DFT results

CuPt-ordered Ga2PAs [R3m] by PBE => ΔE_f -0.38 eV per atom
Si6Ge3CSn2 [Cm], (001) biaxial strain, ε = -1.5% by PBEsol => density of states within about 0.4 eV of the Fermi energy 0.125 states/eV per atom
ZnMg2Cl6 [C2/m], (001) biaxial strain, ε = +1% by LDA (VWN) => calculated band gap 4.26 eV
rutile SnO2 [P42/mnm], +2% biaxial strain in the (001) plane, other dimensions held by GW (G₀W₀@PBE) => calculated direct band gap 1.279 eV; vs measured: unstrained SnO2 (rutile, P42/mnm): band gap = 3.5 eV
ZrSnSr2O6 [P4/mmm] by PBE => V/N 14.2 Å³/atom
Gd8CoAl3 [P63mc] by PBE+U => V/N 26.8 Å³/atom
AlSe, nanosheet, uniaxially strained by +1.5% along a shortest lattice vector, transverse dimensions unchanged by CHGNet 0.3.0+D3(BJ) (machine-learned potential) => strain energy per atom 1.018 meV/atom, in-plane uniaxial stress (+ tensile, − compressive) 0.525 N/m
SnSr3Se [P3m1] by GW (G₀W₀@PBE) => calculated band gap 0.65 eV